First-principles data

Crystal, Symmetry, Case, Functional, Direction-averaged surface stress (tensile positive) [N/m]
UIrGa5, P4/mmm, "(001) face, top layer half a layer of Ir, then 2 Ga", r²SCAN, 0.5
Cu2BeGeSe4, I-42m, "(101) face, top layer half a layer of Be, then Se", r²SCAN, -0.6
Sc3Co2Si3, Cmcm, "(010) face, top layer 2 Sc, then 2 Si", r²SCAN, 0.7
Y3Co4B4N3, I4/mmm, "(103) face, top layer half a layer of Y, then Y and Co", r²SCAN, 2.0